Simulation summary

Crystal; System; Functional; Remark; Result
clean (-111) surface of monoclinic HfO2; one impact of a neutral 25 eV Xe atom, along the surface normal, aiming point 0.1 Å from the uppermost Hf atom, trajectory missing O at the top by 1.69 Å and Hf 0.9 Å below the top by 0.10 Å, 0 K slab; r2SCAN molecular dynamics; "the total energy wasn't well conserved; one trajectory, not a mean"; "max. recoil KE of any O slab atom 3.81 eV; max. recoil KE of any Hf slab atom 14.96 eV"
amorphous SiO2 slab bearing 1.4 free OH groups per square nanometer; one impact of a neutral 50 eV Ar atom, incident at 55° from the normal, on a line that passes 1.36 Å from O 3.6 Å below the top and 1.60 Å from O 4.2 Å below the top, slab at 0 K; r2SCAN molecular dynamics; "the total energy wasn't well conserved; one trajectory, not a mean; a learned potential made the glass"; "max. recoil KE of any O slab atom 19.61 eV; max. recoil KE of any Si slab atom 4.36 eV; max. recoil KE of any H slab atom 0.31 eV"